According to r2SCAN+rVV10, Tl2GeS3 (P-1) has an elastic constant (C24) of -9.2 GPa, an elastic constant (C25) of -1.9 GPa, an elastic constant (C26) of -1.2 GPa, an elastic constant (C34) of 3.9 GPa, an elastic constant (C35) of -4.1 GPa and an elastic constant (C36) of -3.0 GPa.

According to r2SCAN+rVV10, ordered Hf0.5Zr0.5Se2 (C2/m) has an elastic constant (C46) of -6.1 GPa.

At the DFT-r2SCAN level, La2Ir2Ge (C2/c) shows an elastic constant (C11) of 159 GPa, an elastic constant (C12) of 98.4 GPa, an elastic constant (C13) of 83.3 GPa, an elastic constant (C22) of 145 GPa, an elastic constant (C23) of 87.7 GPa and an elastic constant (C33) of 141 GPa.

According to r2SCAN+rVV10, Cs2Cd2Te2S (C2/m) has an elastic constant (C44) of 15.8 GPa, an elastic constant (C55) of 5.8 GPa, an elastic constant (C66) of 9.6 GPa, an elastic constant (C15) of 1.1 GPa, an elastic constant (C25) of 1.1 GPa and an elastic constant (C35) of -0.1 GPa.

According to DFT-r2SCAN, Ba2Au2In3 (C2/m) has an elastic constant (C11) of 64.1 GPa, an elastic constant (C12) of 40.3 GPa, an elastic constant (C13) of 32.1 GPa, an elastic constant (C22) of 73.9 GPa, an elastic constant (C23) of 35.9 GPa and an elastic constant (C33) of 56.2 GPa.

At the DFT-r2SCAN level, MnPd6Pt5 (Cmmm) shows an elastic constant (C11) of 264 GPa, an elastic constant (C12) of 185 GPa, an elastic constant (C13) of 187 GPa, an elastic constant (C22) of 265 GPa, an elastic constant (C23) of 182 GPa and an elastic constant (C33) of 263 GPa.

According to DFT-r2SCAN, Ti6Cr7 (R-3m) has an elastic constant (C11) of 252 GPa, an elastic constant (C12) of 160 GPa, an elastic constant (C13) of 93.5 GPa, an elastic constant (C33) of 184 GPa, an elastic constant (C44) of 23.4 GPa and an elastic constant (C14) of -4.4 GPa.

According to DFT-r2SCAN, ScCu4Al (F-43m) has an elastic constant (C11) of 204 GPa, an elastic constant (C12) of 101 GPa and an elastic constant (C44) of 79.8 GPa.